Relaxed structures from a DFT study of the reaction In-O-H* + SiMe3(NMe2) → In-O-SiMe3* + HNMe2 (next cycle's ligand exchange; following O-H* + InMe3 → O-InMe2* + CH4 and then O-InMe2* + H2O → O-InMe(OH)* + CH4 and then O-InMe(OH)* + H2O → O-In(OH)2* + CH4; the grafted In is bonded to one O and one OH of the surface) on α-cristobalite SiO2(101) with 4.9 single silanols per nm²

They can include metastable forms, forms that only their symmetry keeps from distorting, and reference structures, such as a clean host or a free molecule. Many lattices were held, and may come from another functional. Learned potentials proposed many of the starting structures, and made any amorphous part.

A slab (5 C, 32 H, 1 In, 1 N, 66 O and 33 Si atoms), relaxed in r2SCAN+rVV10 with the first 40 atoms held:
138
Lattice="12.8567 0 0 -2.0524 12.6918 0 0 0 27.5" pbc="T T F"
H 7.08 2.814 6
H 3.353 5.987 6
H -0.375 9.16 6
H 8.755 12.333 6
H 1.73 0.184 6.474
H 10.859 3.357 6.474
H 7.132 6.53 6.474
H 3.405 9.703 6.474
O 5.86 1.102 7.332
O 2.133 4.275 7.332
O 11.262 7.448 7.332
O 7.535 10.621 7.332
Si 6.589 2.542 7.355
Si 2.862 5.715 7.355
Si -0.866 8.888 7.355
Si 8.264 12.061 7.355
Si 2.254 0.294 7.843
O 9.266 0.518 7.774
Si 11.383 3.467 7.843
O 5.539 3.691 7.774
Si 7.656 6.64 7.843
O 1.812 6.864 7.774
Si 3.929 9.813 7.843
O 10.942 10.037 7.774
O 0 2.816 7.898
O 9.129 5.989 7.898
O 5.402 9.162 7.898
O 1.675 12.335 7.898
Si 5.232 0.017 8.345
O 2.383 1.84 8.29
Si 1.505 3.19 8.345
O 11.512 5.013 8.29
Si 10.634 6.363 8.345
O 7.785 8.186 8.29
Si 6.907 9.536 8.345
O 4.058 11.358 8.29
O 7.806 2.577 8.414
O 4.078 5.75 8.414
O 0.351 8.923 8.414
O 9.48 12.096 8.414
Si 9.109 1.721 8.848
O 10.408 2.678 8.867
Si 5.377 4.897 8.851
O 6.685 5.844 8.866
Si 1.65 8.065 8.854
O 2.954 9.02 8.865
Si 10.774 11.236 8.853
O -0.775 12.188 8.866
O 5.256 0.645 9.841
O 1.551 3.822 9.829
O 10.64 6.992 9.836
O 6.975 10.158 9.821
O 8.937 1.139 10.348
O 1.45 7.483 10.346
O 10.515 10.664 10.34
O 5.166 4.344 10.354
O 0.121 2.13 11.227
O 1.751 11.639 11.197
Si 4.582 0.357 11.281
Si 0.9 3.551 11.275
O 9.219 5.356 11.311
Si 10.014 6.768 11.306
O 5.531 8.489 11.291
Si 6.312 9.893 11.255
O 5.286 11.125 11.512
O -0.127 4.748 11.625
O 3.603 1.568 11.692
O 9.01 7.977 11.676
Si 9.439 1.362 11.871
Si 5.664 4.548 11.88
Si 1.97 7.682 11.869
O -0.327 10.157 11.94
Si 11.074 10.833 11.85
O 10.904 0.746 12.13
O 7.129 3.894 12.076
O 3.44 7.063 12.07
O -1.627 12.396 12.24
O 9.521 2.921 12.26
O 5.775 6.09 12.34
O 2.073 9.246 12.263
Si 1.178 10.602 12.329
O 5.754 0.32 12.425
Si 12.464 1.087 12.364
O 2.052 3.554 12.412
Si 8.659 4.285 12.39
O 11.199 6.745 12.409
O 7.462 9.993 12.384
Si 4.959 7.51 12.48
Si 5.093 12.236 12.648
O 8.374 0.564 12.811
Si 3.381 2.717 12.817
O 4.647 3.731 12.844
Si -0.331 5.886 12.762
O 0.938 6.886 12.837
Si 8.77 9.123 12.805
O 10.062 10.089 12.871
O -0.162 1.769 13.83
O 1.274 11.288 13.763
O 8.746 4.875 13.902
O 5.121 8.184 13.916
H 5.243 10.496 14.104
O 4.879 11.405 14.083
H 0.739 1.706 14.181
O -0.588 5.176 14.207
H 9.598 5.219 14.198
H 3.607 5.469 14.208
O 3.065 2.125 14.286
H -0.419 4.227 14.25
O 8.473 8.488 14.268
H 7.535 8.276 14.387
H 6.089 5.502 14.541
H 3.686 1.529 14.769
H 3.866 9.044 15.037
In 2.82 11.262 15.042
H 4.824 7.224 15.173
C 3.425 5.727 15.25
H 2.592 6.428 15.305
C 5.852 5.518 15.601
O 4.667 0.443 15.767
H 3.191 4.816 15.805
N 4.646 6.372 15.817
O 3.396 9.494 15.772
H 5.658 4.505 15.955
H 6.704 5.94 16.137
H 5.448 0.776 16.218
H 2.375 8.082 17.268
H 5.327 9.098 17.287
Si 4.464 6.835 17.6
H 6.676 7.975 17.579
H 2.028 6.417 17.809
C 2.698 7.273 17.927
C 5.652 8.23 17.868
H 4.37 4.422 18.218
H 5.993 5.07 18.511
C 4.926 5.302 18.556
H 5.669 8.51 18.926
H 2.61 7.62 18.963
H 4.667 5.458 19.609

A slab (5 C, 32 H, 1 In, 1 N, 66 O and 33 Si atoms), relaxed in r2SCAN+rVV10 with the first 40 atoms held:
138
Lattice="12.8567 0 0 -2.0524 12.6918 0 0 0 27.5" pbc="T T F"
H 7.08 2.814 6
H 3.353 5.987 6
H -0.375 9.16 6
H 8.755 12.333 6
H 1.73 0.184 6.474
H 10.859 3.357 6.474
H 7.132 6.53 6.474
H 3.405 9.703 6.474
O 5.86 1.102 7.332
O 2.133 4.275 7.332
O 11.262 7.448 7.332
O 7.535 10.621 7.332
Si 6.589 2.542 7.355
Si 2.862 5.715 7.355
Si -0.866 8.888 7.355
Si 8.264 12.061 7.355
Si 2.254 0.294 7.843
O 9.266 0.518 7.774
Si 11.383 3.467 7.843
O 5.539 3.691 7.774
Si 7.656 6.64 7.843
O 1.812 6.864 7.774
Si 3.929 9.813 7.843
O 10.942 10.037 7.774
O 0 2.816 7.898
O 9.129 5.989 7.898
O 5.402 9.162 7.898
O 1.675 12.335 7.898
Si 5.232 0.017 8.345
O 2.383 1.84 8.29
Si 1.505 3.19 8.345
O 11.512 5.013 8.29
Si 10.634 6.363 8.345
O 7.785 8.186 8.29
Si 6.907 9.536 8.345
O 4.058 11.358 8.29
O 7.806 2.577 8.414
O 4.078 5.75 8.414
O 0.351 8.923 8.414
O 9.48 12.096 8.414
Si 1.644 8.065 8.843
Si 9.108 1.719 8.855
O 10.409 2.676 8.868
Si 5.376 4.895 8.859
O 6.683 5.845 8.866
O 2.954 9.014 8.869
Si 10.78 11.238 8.852
O -0.773 12.193 8.865
O 5.232 0.624 9.85
O 1.546 3.847 9.812
O 10.639 6.991 9.835
O 7.002 10.163 9.824
O 1.38 7.468 10.317
O 10.576 10.663 10.344
O 8.937 1.137 10.358
O 5.174 4.36 10.371
O 0.134 2.131 11.201
O 5.546 8.468 11.205
Si 4.594 0.379 11.315
Si 0.887 3.564 11.25
O 9.251 5.328 11.313
Si 10.024 6.752 11.308
Si 6.336 9.874 11.253
O 1.768 11.655 11.327
O 5.295 11.085 11.535
O -0.167 4.738 11.594
O 3.627 1.604 11.714
O 9.011 7.953 11.684
Si 1.942 7.644 11.817
Si 9.444 1.338 11.886
Si 5.666 4.555 11.906
O 3.419 6.996 11.911
Si -1.748 10.854 11.863
O -0.299 10.178 12.044
O 10.924 0.75 12.128
O 7.134 3.914 12.093
O 2.081 9.192 12.238
O -1.598 12.419 12.241
O 9.501 2.894 12.294
Si 4.912 7.479 12.325
O 5.803 0.353 12.416
Si 12.483 1.105 12.357
O 2.047 3.608 12.371
Si 8.67 4.279 12.409
O 5.779 6.108 12.353
O 11.22 6.764 12.401
O 7.444 9.901 12.426
Si 1.228 10.566 12.421
Si -0.342 5.862 12.749
Si 5.098 12.206 12.665
O 8.412 0.495 12.829
Si 3.358 2.768 12.822
O 0.963 6.825 12.822
Si 8.81 9.102 12.818
O 10.052 10.126 12.842
O 4.63 3.773 12.871
O 4.919 8.274 13.741
O -0.137 1.811 13.809
O 8.782 4.901 13.902
O 1.383 11.121 13.907
H 0.774 1.781 14.148
H 5.057 10.407 14.062
O 4.812 11.358 14.082
H -0.415 4.202 14.241
O -0.62 5.145 14.183
H 9.66 5.13 14.229
O 2.965 2.182 14.269
H 2.865 6.24 14.335
O 8.693 8.496 14.312
H 4.264 7.793 14.4
H 7.915 7.971 14.522
H 3.649 1.696 14.811
N 3.246 6.766 15.121
H 1.545 7.996 15.185
In 2.852 11.528 15.193
H 4.83 5.405 15.349
O 4.765 0.815 15.559
C 4.03 5.844 15.948
C 2.116 7.348 15.854
H 6.581 9.979 15.919
H 5.259 1.129 16.321
H 1.443 6.576 16.25
H 3.417 5.034 16.366
H 5.909 8.425 16.42
O 3.418 10.228 16.577
H 2.497 7.962 16.671
H 4.476 6.401 16.776
C 6.186 9.423 16.776
H 5.448 12.601 17.022
H 7.01 9.308 17.487
Si 4.724 10.278 17.569
C 5.177 12.059 17.937
H 4.348 12.589 18.419
H 6.04 12.126 18.607
H 3.961 8.363 18.945
C 4.262 9.396 19.146
H 3.423 9.891 19.644
H 5.1 9.365 19.849

A slab (5 C, 32 H, 1 In, 1 N, 66 O and 33 Si atoms), relaxed in r2SCAN+rVV10 with the first 40 atoms held:
138
Lattice="12.8567 0 0 -2.0524 12.6918 0 0 0 27.5" pbc="T T F"
H 7.08 2.814 6
H 3.353 5.987 6
H -0.375 9.16 6
H 8.755 12.333 6
H 1.73 0.184 6.474
H 10.859 3.357 6.474
H 7.132 6.53 6.474
H 3.405 9.703 6.474
O 5.86 1.102 7.332
O 2.133 4.275 7.332
O 11.262 7.448 7.332
O 7.535 10.621 7.332
Si 6.589 2.542 7.355
Si 2.862 5.715 7.355
Si -0.866 8.888 7.355
Si 8.264 12.061 7.355
Si 2.254 0.294 7.843
O 9.266 0.518 7.774
Si 11.383 3.467 7.843
O 5.539 3.691 7.774
Si 7.656 6.64 7.843
O 1.812 6.864 7.774
Si 3.929 9.813 7.843
O 10.942 10.037 7.774
O 0 2.816 7.898
O 9.129 5.989 7.898
O 5.402 9.162 7.898
O 1.675 12.335 7.898
Si 5.232 0.017 8.345
O 2.383 1.84 8.29
Si 1.505 3.19 8.345
O 11.512 5.013 8.29
Si 10.634 6.363 8.345
O 7.785 8.186 8.29
Si 6.907 9.536 8.345
O 4.058 11.358 8.29
O 7.806 2.577 8.414
O 4.078 5.75 8.414
O 0.351 8.923 8.414
O 9.48 12.096 8.414
Si 9.11 1.721 8.847
Si 10.778 11.238 8.848
O 10.408 2.678 8.866
Si 5.378 4.894 8.859
O 6.681 5.849 8.864
Si 1.646 8.065 8.85
O 2.955 9.015 8.867
O -0.774 12.191 8.866
O 5.245 0.648 9.839
O 1.548 3.842 9.816
O 10.663 7.017 9.819
O 6.938 10.116 9.853
O 8.949 1.135 10.347
O 1.396 7.481 10.332
O 10.537 10.663 10.333
O 5.21 4.332 10.368
O 0.124 2.146 11.213
O 9.172 5.372 11.21
O 1.781 11.642 11.241
Si 4.58 0.38 11.289
Si 0.891 3.573 11.257
Si 9.986 6.773 11.256
Si 6.301 9.897 11.315
O 5.445 8.534 11.374
O -0.154 4.76 11.589
O 8.987 7.988 11.611
O 5.327 11.163 11.602
O 3.583 1.583 11.685
Si 11.089 10.852 11.843
Si 9.463 1.39 11.862
Si 5.67 4.543 11.909
Si 1.912 7.662 11.854
O 3.373 6.999 11.999
O -0.313 10.178 11.967
O 10.92 0.768 12.144
O 9.556 2.96 12.205
O 7.152 3.947 12.172
O -1.612 12.415 12.224
O 5.747 6.098 12.334
O 2.065 9.217 12.262
O 5.768 0.39 12.414
Si 12.485 1.108 12.363
O 2.047 3.597 12.383
Si 8.706 4.324 12.359
O 11.139 6.745 12.39
Si 4.863 7.455 12.447
Si 1.203 10.594 12.36
O 7.452 9.937 12.454
Si -0.393 5.882 12.733
Si 5.1 12.317 12.69
O 8.392 0.637 12.827
Si 3.353 2.736 12.812
O 0.866 6.888 12.824
Si 8.799 9.091 12.788
O 10.048 10.115 12.834
O 4.643 3.721 12.854
O -0.119 1.791 13.822
O 8.994 4.981 13.824
O 1.313 11.251 13.803
O 4.913 8.112 13.919
H 9.921 4.95 14.112
O -0.75 5.14 14.145
H 0.794 1.749 14.154
O 8.604 8.376 14.228
O 4.841 11.598 14.173
O 2.974 2.139 14.259
H -0.375 4.26 14.277
H 8.902 7.462 14.305
H 3.168 5.316 14.435
H 5.354 10.802 14.383
H 3.588 1.583 14.804
H 7.039 6.245 14.844
H 5.05 7.509 14.767
H 5.829 4.962 14.927
H 2.311 6.739 15.032
In 2.787 11.382 15.155
C 2.71 5.763 15.322
H 3.712 9.12 15.343
C 6.346 5.728 15.51
H 1.86 5.133 15.602
O 4.518 0.573 15.781
N 5.382 6.688 16.068
O 3.471 9.739 16.052
H 6.93 5.228 16.294
H 6.871 8.149 16.315
H 5.153 0.934 16.406
H 4.615 3.539 16.58
Si 3.912 5.919 16.73
C 6.08 7.675 16.906
H 5.383 8.447 17.233
C 4.337 4.221 17.39
H 3.029 8.007 17.721
H 6.546 7.211 17.788
H 3.463 3.791 17.891
H 5.156 4.248 18.115
C 3.221 6.992 18.082
H 2.271 6.57 18.427
H 3.888 7.053 18.946

A slab (5 C, 32 H, 1 In, 1 N, 66 O and 33 Si atoms), relaxed in r2SCAN+rVV10 with the first 40 atoms held:
138
Lattice="12.8567 0 0 -2.0524 12.6918 0 0 0 27.5" pbc="T T F"
H 7.08 2.814 6
H 3.353 5.987 6
H -0.375 9.16 6
H 8.755 12.333 6
H 1.73 0.184 6.474
H 10.859 3.357 6.474
H 7.132 6.53 6.474
H 3.405 9.703 6.474
O 5.86 1.102 7.332
O 2.133 4.275 7.332
O 11.262 7.448 7.332
O 7.535 10.621 7.332
Si 6.589 2.542 7.355
Si 2.862 5.715 7.355
Si -0.866 8.888 7.355
Si 8.264 12.061 7.355
Si 2.254 0.294 7.843
O 9.266 0.518 7.774
Si 11.383 3.467 7.843
O 5.539 3.691 7.774
Si 7.656 6.64 7.843
O 1.812 6.864 7.774
Si 3.929 9.813 7.843
O 10.942 10.037 7.774
O 0 2.816 7.898
O 9.129 5.989 7.898
O 5.402 9.162 7.898
O 1.675 12.335 7.898
Si 5.232 0.017 8.345
O 2.383 1.84 8.29
Si 1.505 3.19 8.345
O 11.512 5.013 8.29
Si 10.634 6.363 8.345
O 7.785 8.186 8.29
Si 6.907 9.536 8.345
O 4.058 11.358 8.29
O 7.806 2.577 8.414
O 4.078 5.75 8.414
O 0.351 8.923 8.414
O 9.48 12.096 8.414
Si 1.645 8.065 8.848
Si 10.78 11.239 8.849
Si 9.108 1.718 8.854
O 10.408 2.676 8.867
Si 5.379 4.896 8.859
O 6.683 5.848 8.864
O 2.954 9.016 8.867
O -0.774 12.194 8.865
O 5.231 0.631 9.848
O 1.532 3.844 9.814
O 10.65 7.005 9.825
O 6.973 10.145 9.835
O 1.392 7.475 10.326
O 10.566 10.661 10.337
O 8.932 1.138 10.358
O 5.205 4.358 10.376
O 0.072 2.169 11.213
Si 0.851 3.59 11.247
O 9.175 5.354 11.237
O 5.434 8.527 11.244
Si 4.561 0.402 11.303
Si 9.971 6.768 11.263
Si 6.288 9.895 11.265
O 1.714 11.69 11.298
O 5.286 11.142 11.532
O -0.185 4.788 11.569
O 8.967 7.983 11.607
O 3.604 1.643 11.68
Si 1.896 7.678 11.848
Si 9.411 1.363 11.892
Si 5.644 4.594 11.921
Si 11.069 10.873 11.862
O 3.362 7.029 12.009
O -0.34 10.206 12.071
O 10.883 0.775 12.173
O 7.114 3.987 12.207
O 2.044 9.237 12.231
O -1.643 12.442 12.223
O 9.475 2.928 12.262
O 5.735 6.153 12.336
O 5.749 0.367 12.428
Si 12.447 1.13 12.369
O 2.003 3.618 12.375
Si 8.675 4.325 12.392
O 11.122 6.765 12.4
Si 4.859 7.518 12.386
O 7.402 9.913 12.437
Si 1.192 10.609 12.412
Si -0.409 5.898 12.727
Si 5.059 12.241 12.674
O 8.357 0.553 12.838
Si 3.328 2.79 12.805
O 0.851 6.904 12.816
Si 8.766 9.095 12.775
O 9.991 10.146 12.819
O 4.594 3.802 12.863
O -0.139 1.818 13.824
O 4.953 8.309 13.795
O 8.973 4.994 13.851
O 1.367 11.2 13.881
H 0.78 1.786 14.139
H 9.901 4.965 14.134
O -0.752 5.146 14.137
H 5.037 10.438 14.08
O 4.772 11.383 14.088
O 2.953 2.177 14.246
O 8.596 8.387 14.223
H -0.379 4.263 14.259
H 8.891 7.472 14.296
H 3.148 5.411 14.43
H 4.997 7.757 14.674
H 3.654 1.709 14.783
H 6.993 6.481 14.787
H 5.835 5.157 14.935
H 2.278 6.844 14.987
In 2.815 11.594 15.189
C 2.688 5.881 15.305
O 4.826 0.901 15.534
C 6.328 5.966 15.481
H 1.846 5.251 15.609
N 5.333 6.91 16.012
H 6.775 8.423 16.209
H 6.937 5.518 16.278
H 5.034 1.173 16.433
H 4.69 3.751 16.59
Si 3.896 6.108 16.694
O 3.238 10.298 16.651
C 5.997 7.945 16.814
H 5.271 8.703 17.111
C 4.381 4.435 17.386
H 3.625 10.745 17.411
H 6.477 7.531 17.714
H 2.927 8.174 17.652
H 3.519 3.985 17.89
C 3.174 7.178 18.032
H 5.194 4.504 18.115
H 2.251 6.72 18.403
H 3.851 7.291 18.884

A slab (5 C, 32 H, 1 In, 1 N, 66 O and 33 Si atoms), relaxed in r2SCAN+rVV10 with the first 40 atoms held:
138
Lattice="12.8567 0 0 -2.0524 12.6918 0 0 0 27.5" pbc="T T F"
H 7.08 2.814 6
H 3.353 5.987 6
H -0.375 9.16 6
H 8.755 12.333 6
H 1.73 0.184 6.474
H 10.859 3.357 6.474
H 7.132 6.53 6.474
H 3.405 9.703 6.474
O 5.86 1.102 7.332
O 2.133 4.275 7.332
O 11.262 7.448 7.332
O 7.535 10.621 7.332
Si 6.589 2.542 7.355
Si 2.862 5.715 7.355
Si -0.866 8.888 7.355
Si 8.264 12.061 7.355
Si 2.254 0.294 7.843
O 9.266 0.518 7.774
Si 11.383 3.467 7.843
O 5.539 3.691 7.774
Si 7.656 6.64 7.843
O 1.812 6.864 7.774
Si 3.929 9.813 7.843
O 10.942 10.037 7.774
O 0 2.816 7.898
O 9.129 5.989 7.898
O 5.402 9.162 7.898
O 1.675 12.335 7.898
Si 5.232 0.017 8.345
O 2.383 1.84 8.29
Si 1.505 3.19 8.345
O 11.512 5.013 8.29
Si 10.634 6.363 8.345
O 7.785 8.186 8.29
Si 6.907 9.536 8.345
O 4.058 11.358 8.29
O 7.806 2.577 8.414
O 4.078 5.75 8.414
O 0.351 8.923 8.414
O 9.48 12.096 8.414
Si 9.109 1.722 8.848
Si 1.648 8.065 8.846
Si 10.775 11.238 8.848
O 10.409 2.678 8.866
Si 5.376 4.895 8.862
O 6.684 5.844 8.864
O 2.955 9.017 8.868
O -0.773 12.188 8.866
O 5.251 0.632 9.847
O 1.558 3.826 9.825
O 10.648 6.999 9.83
O 6.967 10.139 9.838
O 8.941 1.139 10.348
O 1.418 7.467 10.327
O 10.517 10.662 10.33
O 5.174 4.368 10.378
O 0.137 2.104 11.203
O 9.211 5.318 11.242
O 5.523 8.437 11.245
O 1.756 11.624 11.222
Si 4.582 0.347 11.291
Si 0.902 3.532 11.263
Si 9.996 6.734 11.279
Si 6.318 9.842 11.278
O -0.152 4.71 11.598
O 5.297 11.066 11.586
O 3.605 1.558 11.7
O 8.983 7.933 11.653
Si 1.925 7.654 11.848
Si 11.075 10.829 11.839
Si 9.449 1.357 11.87
Si 5.654 4.541 11.921
O -0.332 10.141 11.936
O 3.394 7.02 12.034
O 10.916 0.746 12.128
O 7.13 3.91 12.104
O -1.616 12.386 12.24
O 9.518 2.914 12.272
O 2.054 9.209 12.257
Si 1.174 10.576 12.338
O 5.765 0.303 12.423
Si 12.48 1.08 12.357
O 2.044 3.548 12.404
Si 8.669 4.287 12.376
O 5.755 6.086 12.394
O 11.168 6.711 12.394
Si 4.903 7.466 12.404
O 7.447 9.881 12.434
Si -0.372 5.842 12.733
Si 5.102 12.227 12.674
O 8.392 0.545 12.805
Si 3.366 2.708 12.829
O 0.895 6.848 12.807
Si 8.804 9.063 12.809
O 10.046 10.09 12.838
O 4.637 3.709 12.862
O -0.134 1.777 13.813
O 5.066 8.268 13.795
O 1.268 11.227 13.787
O 8.826 4.953 13.851
H 0.771 1.72 14.159
O -0.656 5.13 14.173
H 9.726 5.086 14.175
O 4.878 11.473 14.151
O 3.009 2.087 14.275
H -0.382 4.207 14.257
O 8.708 8.416 14.287
H 5.344 10.625 14.258
H 8.133 7.653 14.399
H 4.357 8.539 14.442
H 2.251 5.908 14.658
H 3.618 1.494 14.775
H 0.588 7.582 15.041
In 2.822 11.221 15.064
H 3.83 6.328 15.343
C 2.896 5.789 15.533
H 3.14 4.723 15.609
H 0.307 9.226 15.621
O 3.499 9.416 15.597
O 4.586 0.389 15.776
C 0.407 8.179 15.935
H 2.799 8.868 16.071
H 5.31 0.752 16.294
H -0.553 7.869 16.372
H -0.083 5.24 16.757
N 1.522 8.032 16.877
Si 2.095 6.37 17.109
C 0.662 5.258 17.557
H 1.005 4.23 17.714
H 1.104 9.881 17.79
C 1.289 8.836 18.074
H 4.135 7.153 18.283
H 3.853 5.431 18.543
H 0.164 5.582 18.476
C 3.36 6.406 18.479
H 0.411 8.501 18.647
H 2.162 8.815 18.728
H 2.922 6.615 19.459

A slab (5 C, 32 H, 1 In, 1 N, 66 O and 33 Si atoms), relaxed in r2SCAN+rVV10 with the first 40 atoms held:
138
Lattice="12.8567 0 0 -2.0524 12.6918 0 0 0 27.5" pbc="T T F"
H 7.08 2.814 6
H 3.353 5.987 6
H -0.375 9.16 6
H 8.755 12.333 6
H 1.73 0.184 6.474
H 10.859 3.357 6.474
H 7.132 6.53 6.474
H 3.405 9.703 6.474
O 5.86 1.102 7.332
O 2.133 4.275 7.332
O 11.262 7.448 7.332
O 7.535 10.621 7.332
Si 6.589 2.542 7.355
Si 2.862 5.715 7.355
Si -0.866 8.888 7.355
Si 8.264 12.061 7.355
Si 2.254 0.294 7.843
O 9.266 0.518 7.774
Si 11.383 3.467 7.843
O 5.539 3.691 7.774
Si 7.656 6.64 7.843
O 1.812 6.864 7.774
Si 3.929 9.813 7.843
O 10.942 10.037 7.774
O 0 2.816 7.898
O 9.129 5.989 7.898
O 5.402 9.162 7.898
O 1.675 12.335 7.898
Si 5.232 0.017 8.345
O 2.383 1.84 8.29
Si 1.505 3.19 8.345
O 11.512 5.013 8.29
Si 10.634 6.363 8.345
O 7.785 8.186 8.29
Si 6.907 9.536 8.345
O 4.058 11.358 8.29
O 7.806 2.577 8.414
O 4.078 5.75 8.414
O 0.351 8.923 8.414
O 9.48 12.096 8.414
Si 9.11 1.72 8.846
Si 1.646 8.065 8.85
Si 10.778 11.239 8.845
O 10.407 2.679 8.866
Si 5.379 4.894 8.859
O 6.681 5.85 8.865
O 2.956 9.015 8.868
O -0.774 12.192 8.866
O 5.247 0.652 9.838
O 1.544 3.845 9.816
O 10.656 7.009 9.825
O 6.942 10.123 9.85
O 8.953 1.111 10.337
O 1.4 7.483 10.333
O 10.543 10.657 10.327
O 5.211 4.333 10.369
O 0.109 2.168 11.222
O 1.783 11.653 11.241
Si 4.583 0.39 11.288
Si 0.888 3.587 11.261
O 9.167 5.393 11.251
Si 9.987 6.789 11.271
Si 6.298 9.902 11.308
O 5.455 8.531 11.359
O -0.145 4.784 11.597
O 9.004 8.019 11.622
O 5.317 11.162 11.596
O 3.587 1.593 11.683
Si 9.469 1.378 11.848
Si -1.751 10.862 11.83
Si 5.676 4.543 11.91
Si 1.924 7.672 11.851
O 3.382 7.003 11.996
O -0.302 10.178 11.962
O 10.925 0.755 12.142
O 9.563 2.952 12.156
O 7.153 3.938 12.172
O -1.589 12.429 12.19
O 5.755 6.099 12.333
O 2.082 9.228 12.251
O 5.771 0.398 12.414
Si 12.489 1.108 12.359
O 2.047 3.604 12.385
Si 8.709 4.307 12.369
O 11.147 6.767 12.402
Si 4.874 7.458 12.44
Si 1.212 10.599 12.356
O 7.444 9.951 12.453
Si -0.383 5.906 12.741
Si 5.101 12.319 12.684
O 8.396 0.633 12.819
Si 3.354 2.744 12.812
O 0.879 6.91 12.831
Si 8.803 9.132 12.786
O 10.061 10.145 12.831
O 4.644 3.728 12.857
O -0.113 1.762 13.829
O 1.317 11.249 13.803
O 8.997 4.888 13.86
O 4.925 8.129 13.905
H 0.804 1.729 14.15
H 9.928 4.895 14.13
O -0.735 5.179 14.161
O 8.577 8.455 14.243
O 4.845 11.595 14.167
O 2.976 2.142 14.257
H -0.308 4.331 14.333
H 5.346 10.787 14.363
H 3.245 5.33 14.469
H 9.228 7.808 14.53
H 3.593 1.586 14.8
H 7.124 6.347 14.829
H 5.089 7.541 14.762
H 5.942 5.034 14.918
H 2.34 6.714 15.092
In 2.794 11.386 15.152
H 3.697 9.116 15.346
C 2.789 5.755 15.369
C 6.444 5.814 15.496
H 1.977 5.084 15.669
O 4.525 0.578 15.777
N 5.458 6.751 16.058
O 3.466 9.74 16.053
H 7.04 5.327 16.28
H 6.905 8.257 16.271
H 5.178 0.947 16.378
H 4.799 3.595 16.613
Si 4.018 5.953 16.749
C 6.139 7.764 16.879
H 5.424 8.516 17.213
C 4.496 4.272 17.418
H 3.097 8.027 17.736
H 6.633 7.319 17.755
H 3.638 3.816 17.92
H 5.314 4.332 18.143
C 3.323 7.022 18.104
H 2.392 6.577 18.47
H 4.005 7.109 18.955

A slab (17 H, 1 In, 66 O and 32 Si atoms), relaxed in r2SCAN+rVV10 with the first 40 atoms held:
116
Lattice="12.8567 0 0 -2.0524 12.6918 0 0 0 27.5" pbc="T T F"
H 7.08 2.814 6
H 3.353 5.987 6
H -0.375 9.16 6
H 8.755 12.333 6
H 1.73 0.184 6.474
H 10.859 3.357 6.474
H 7.132 6.53 6.474
H 3.405 9.703 6.474
O 5.86 1.102 7.332
O 2.133 4.275 7.332
O 11.262 7.448 7.332
O 7.535 10.621 7.332
Si 6.589 2.542 7.355
Si 2.862 5.715 7.355
Si -0.866 8.888 7.355
Si 8.264 12.061 7.355
Si 2.254 0.294 7.843
O 9.266 0.518 7.774
Si 11.383 3.467 7.843
O 5.539 3.691 7.774
Si 7.656 6.64 7.843
O 1.812 6.864 7.774
Si 3.929 9.813 7.843
O 10.942 10.037 7.774
O 0 2.816 7.898
O 9.129 5.989 7.898
O 5.402 9.162 7.898
O 1.675 12.335 7.898
Si 5.232 0.017 8.345
O 2.383 1.84 8.29
Si 1.505 3.19 8.345
O 11.512 5.013 8.29
Si 10.634 6.363 8.345
O 7.785 8.186 8.29
Si 6.907 9.536 8.345
O 4.058 11.358 8.29
O 7.806 2.577 8.414
O 4.078 5.75 8.414
O 0.351 8.923 8.414
O 9.48 12.096 8.414
Si 9.111 1.722 8.848
O 10.409 2.679 8.866
Si 5.378 4.892 8.855
O 6.679 5.85 8.865
Si 1.649 8.065 8.853
O 2.955 9.019 8.867
Si 10.777 11.236 8.851
O -0.774 12.19 8.867
O 5.229 0.644 9.839
O 1.531 3.844 9.816
O 10.663 7.017 9.819
O 6.931 10.165 9.832
O 8.952 1.141 10.349
O 1.449 7.478 10.345
O 10.54 10.654 10.337
O 5.201 4.313 10.354
O 0.124 2.156 11.241
O 9.185 5.368 11.219
Si 4.557 0.412 11.292
Si 0.878 3.59 11.264
Si 9.987 6.775 11.257
O 5.459 8.534 11.281
Si 6.274 9.929 11.28
O 1.741 11.682 11.286
O -0.166 4.781 11.594
O 8.973 7.985 11.596
O 5.279 11.163 11.612
O 3.575 1.631 11.669
Si 9.462 1.392 11.867
Si 5.679 4.528 11.89
Si 1.929 7.688 11.878
Si 11.074 10.84 11.856
O -0.327 10.175 12.006
O 7.155 3.92 12.139
O 3.4 7.061 12.109
O 10.917 0.769 12.153
O 9.559 2.959 12.222
O -1.632 12.404 12.229
O 5.798 6.1 12.252
O 2.064 9.248 12.258
O 5.754 0.428 12.405
Si 12.482 1.107 12.381
O 2.042 3.644 12.379
Si 8.699 4.319 12.362
O 11.142 6.774 12.39
Si 4.934 7.457 12.383
O 7.425 9.959 12.416
Si 1.186 10.612 12.394
Si -0.392 5.907 12.739
Si 5.073 12.338 12.69
O 8.387 0.628 12.818
Si 3.344 2.776 12.809
O 0.88 6.9 12.832
Si 8.755 9.094 12.759
O 10.025 10.088 12.839
O 4.641 3.752 12.852
O -0.116 1.764 13.846
O 8.939 4.988 13.829
O 5.105 8.109 13.871
O 1.303 11.227 13.855
H 9.853 4.954 14.149
H 0.804 1.747 14.161
O 2.949 2.159 14.238
O -0.756 5.193 14.159
H 6 8.074 14.238
O 8.403 8.372 14.175
O 4.786 11.662 14.184
H -0.315 4.36 14.367
H 8.809 7.517 14.357
H 5.334 10.929 14.497
H 3.57 1.625 14.806
In 2.759 11.451 15.212
O 4.475 0.661 15.77
H 3.56 9.152 15.765
O 3.58 9.978 16.265
H 5.116 1.051 16.37
